We ran HSE06 on r2SCAN geometries on an O atom (bonded to 2 In and 2 Zn; 3.75 Å from the defect) at interstitial H (charge -1; as H on metal; nearest metals Ga at 1.6 Å, Zn at 1.8 Å, Zn at 2.9 Å, Ga at 3.1 Å and Zn at 3.5 Å) in InGaZnO₄ in the amorphous phase (remark: such values missed their lab check; a learned potential made the glass; usually not the lowest form at this charge; includes a lasting rearrangement of the glass) and found that its quadrupole coupling C_Q of ¹⁷O is -3.29 MHz.